Computed values

Pd8Al2Sn [Immm] by r2SCAN => electrons per atom (filled shells, Sn 5p) 2.4, band centre from the Fermi level (filled shells, Sn 5p) -4.25 eV